Simulation summary

Crystal  Symmetry  Method  Remark  ν (strongest IR line, HSE06) [1/cm]
InGa2N3  Cmc2_1  HSE  with a line 92% as strong at 485 cm⁻¹  524